First-principles data

DFT-r2SCAN predicts that Co substituting for Pt in PtTe2 (P-3m1) (1 in 9) has a lattice constant a of 4.020 Å, a c-axis lattice parameter of 5.573 Å, an average bond length at the dopant site (6 nearest neighbors) of 2.578 Å and a volume change per atom of -0.580 %.

DFT-HSE06 predicts that Ca14Mg4SN11 (P1) has a lattice constant a of 7.139 Å, a b of 8.514 Å and a c-axis lattice parameter of 9.383 Å.